DFT results

AgGaSiO5 (space group P1, #1) by DFT-r2SCAN -> mean atomic volume 14.5 Å³/atom
aluminum molybdenum nitride Al2Mo3N6 (space group P6322, #182) by DFT-r2SCAN -> density ρ 6.67 g/cc, crystal binding energy relative to isolated atoms 5.76 eV/atom